Q: What does r²SCAN+rVV10 shifted to the HSE06 gap give for monoclinic CsRbSiTe$_{3}$ in C2/m?
A: The calculated onset above band gap is 0.51 eV, the onset of direct absorption at 10 per μm is 3.12 eV, the direct absorption at 589 nm is 0.86 per μm and the efficiency of an ideal solar cell 0.5 μm thick by direct absorption is 14.7 %.

Task: estimate the r²SCAN+rVV10 shifted to the HSE06 gap result for tetragonal Ga$_{4}$SnSb$_{2}$Se in I$\bar{4}$2m.
Answer: calculated onset above band gap 0.16 eV, onset of direct absorption at 10 per μm 1.85 eV, direct absorption at 589 nm 39 per μm and efficiency of an ideal solar cell 0.5 μm thick by direct absorption 19.7 %

Task: estimate the r²SCAN shifted to the HSE06 gap result for orthorhombic calcium copper sulfide CaCu$_{2}$S$_{2}$ in Pnma.
Answer: calculated onset above band gap 0.07 eV, onset of direct absorption at 10 per μm 2.74 eV, direct absorption at 589 nm 1.6 per μm and efficiency of an ideal solar cell 0.5 μm thick by direct absorption 21.1 %

Q: What does r²SCAN+rVV10 shifted to the HSE06 gap give for monoclinic potassium yttrium plutonium telluride K$_{2}$YPuTe$_{4}$ in P2/m?
A: The calculated onset above band gap is 0.52 eV, the onset of direct absorption at 10 per μm is 2.84 eV, the direct absorption at 589 nm is 0.41 per μm and the efficiency of an ideal solar cell 0.5 μm thick by direct absorption is 13.5 %.

Task: estimate the r²SCAN+U shifted to the HSE06 gap result for CdCr2PaO8 in I-4m2.
Answer: calculated onset above band gap 0.64 eV, onset of direct absorption at 10 per μm 2.66 eV, direct absorption at 589 nm 0.11 per μm and efficiency of an ideal solar cell 0.5 μm thick by direct absorption 9.8 %

Task: estimate the r²SCAN+rVV10 shifted to the HSE06 gap result for BaCa2BiAs in P4mm.
Answer: calculated onset above band gap 0.18 eV, onset of direct absorption at 10 per μm 2.33 eV, direct absorption at 589 nm 4.1 per μm and efficiency of an ideal solar cell 0.5 μm thick by direct absorption 21.3 %

Task: estimate the r²SCAN+rVV10 shifted to the HSE06 gap result for hexagonal ordered CaAs$_{0.5}$P$_{0.5}$ in P$\bar{6}$m2.
Answer: calculated onset above band gap 0.08 eV, onset of direct absorption at 10 per μm 2.20 eV and efficiency of an ideal solar cell 0.5 μm thick by direct absorption 21.1 %

Task: estimate the r²SCAN+rVV10 shifted to the HSE06 gap result for orthorhombic ordered ZnTe$_{0.8}$S$_{0.2}$ in Imm2.
Answer: calculated onset above band gap 0.29 eV, onset of direct absorption at 10 per μm 3.37 eV, direct absorption at 589 nm 0.51 per μm and efficiency of an ideal solar cell 0.5 μm thick by direct absorption 16.9 %